We ran ωB97X-D3(BJ) on gaseous Zn(dmp)2 (name: bis(3-dimethylaminopropyl)zinc) and found that its Hirshfeld charge on Zn is 0.35 e and its Hirshfeld charge on each 3-dimethylaminopropyl ligand is -0.18 e.